We ran optB86b-vdW on Sn9Si2C [P3m1] (uniaxial strain ∥ [1-100]: -1.6%) and found that its density of states within about 0.4 eV of the Fermi energy is 0.224 states/eV per atom.
When Pb5Ge4Si7 [Pm] is calculated with BEEF-vdW, the density of states within about 0.4 eV of the Fermi energy is 0.223 states/eV per atom.
We ran HSE12s on In9BiNi5 [P31m] and found that its density of states within about 0.4 eV of the Fermi energy is 0.308 states/eV per atom.
We ran r2SCAN on AgCu2La8 [C2/m] and found that its density of states within about 0.4 eV of the Fermi energy is 1.010 states/eV per atom.
When NiCo3Ir [Imm2] (-2% biaxial strain parallel to (010)) is calculated with rVV10, the density of states within about 0.4 eV of the Fermi energy is 1.371 states/eV per atom, the highest spin moment of any atom is 1.704 μB, the E(ε) − E(0) is 9.996 meV/atom and the ⟨σ∥⟩ (tension positive) is -6.982 GPa.
We ran r2SCAN+rVV10 on Pt4VSSe9 [P3m1] and found that its density of states within about 0.4 eV of the Fermi energy is 0.288 states/eV per atom, its spin polarisation of the electronic states near the Fermi level is 55.65 % and its highest spin moment of any atom is 1.697 μB.
When BeSrSi [Pnma] is calculated with LDA, the density of states within about 0.4 eV of the Fermi energy is 0.241 states/eV per atom.
We ran PBEsol on Y6AsP4Bi [C2/m] (uniaxial strain ∥ [001]: +1.6%) and found that its density of states within about 0.4 eV of the Fermi energy is 0.165 states/eV per atom, its E(ε) − E(0) is 2.021 meV/atom and its uniaxial stress (+ tensile, − compressive) is 1.758 GPa.
We ran PBEsol on PtMn5 [Cmmm] and found that its density of states within about 0.4 eV of the Fermi energy is 0.998 states/eV per atom, its polycrystalline shear modulus in the Voigt-Reuss-Hill approximation is 141.8 GPa, its modulus of elasticity (Hill average) is 338.6 GPa, its largest normal-mode wavenumber at the simulation cell's Brillouin-zone center is 269.4 cm⁻¹, its highest spin moment of any atom is 2.527 μB and its VRH Poisson's ratio is 0.194.
We ran r2SCAN on Ni3CoMgO8 [R-3m] (-3% biaxial strain parallel to (11-20)) and found that its density of states within about 0.4 eV of the Fermi energy is 0.602 states/eV per atom, its E(ε) − E(0) is 14.33 meV/atom and its ⟨σ∥⟩ (tension positive) is -8.030 GPa.
We ran rVV10 on WMo2TaSe8 [P3m1] and found that its density of states within about 0.4 eV of the Fermi energy is 0.231 states/eV per atom, its polycrystalline shear modulus in the Voigt-Reuss-Hill approximation is 29.06 GPa, its modulus of elasticity (Hill average) is 72.98 GPa, its elastic stiffness constant C11 is 158.7 GPa, its elastic stiffness constant C12 is 44.00 GPa and its elastic stiffness constant C13 is 13.44 GPa.
We ran r2SCAN on NiNbGe [Pnma] and found that its density of states within about 0.4 eV of the Fermi energy is 0.584 states/eV per atom.
When Re2TaWTe8 [Imm2] is calculated with SG4 (remark: doubtful: the average over energy may be far from the value at the Fermi level itself, and can even change the other way), the density of states within about 0.4 eV of the Fermi energy is 0.578 states/eV per atom.
When Ga5AlN5As [P3m1] is calculated with GAM, the density of states within about 0.4 eV of the Fermi energy is 0.082 states/eV per atom.
We ran HSE06 on Ti2TaSi3C6 [P3m1] and found that its density of states within about 0.4 eV of the Fermi energy is 0.189 states/eV per atom.
When AgW3O8 [C2/m] (cell parameters taken from Cr3AgO8) is calculated with LDA, the density of states within about 0.4 eV of the Fermi energy is 0.325 states/eV per atom.
When Ga6Fe6Mn [Immm] is calculated with r2SCAN, the density of states within about 0.4 eV of the Fermi energy is 0.411 states/eV per atom, the spin polarisation of the electronic states near the Fermi level is -15.22 % and the highest spin moment of any atom is 3.889 μB.
We ran r2SCAN+D3(BJ) on HfVSn2S8 [P3m1] and found that its density of states within about 0.4 eV of the Fermi energy is 0.234 states/eV per atom, its spin polarisation of the electronic states near the Fermi level is 84.41 % and its highest spin moment of any atom is 1.377 μB.
When TaSe2 [P-6m2] (strained +1.8% in shear between [1-100] and [0001]) is calculated with r2SCAN+D3(BJ), the density of states within about 0.4 eV of the Fermi energy is 0.636 states/eV per atom, the E(ε) − E(0) is 0.277 meV/atom and the shear stress τ is 0.221 GPa.
We ran LDA on Pd9Ni2Au [P4/mmm] and found that its density of states within about 0.4 eV of the Fermi energy is 1.539 states/eV per atom, its spin polarisation of the electronic states near the Fermi level is -28.78 % and its highest spin moment of any atom is 0.800 μB.
We ran HSE06 on α-Ti3C2Si (+2% biaxial strain parallel to (10-10)) and found that its density of states within about 0.4 eV of the Fermi energy is 0.258 states/eV per atom, its E(ε) − E(0) is 12.92 meV/atom and its ⟨σ∥⟩ (tension positive) is 8.514 GPa.
We ran r2SCAN+SOC on Zn4AuLi3Pd4Ba4 [R3m] and found that its density of states within about 0.4 eV of the Fermi energy is 0.478 states/eV per atom.
When CdCr2C [Cm] (spin spiral, turn angle 120°) is calculated with PBEsol, the density of states within about 0.4 eV of the Fermi energy is 0.884 states/eV per atom and the total energy with respect to the solution started from parallel spins is 0.362 meV per Cr atom.
When Sn3V2Se10 [P-3m1] is calculated with HLE17, the density of states within about 0.4 eV of the Fermi energy is 0.428 states/eV per atom, the spin polarisation of the electronic states near the Fermi level is 71.61 % and the highest spin moment of any atom is 2.186 μB.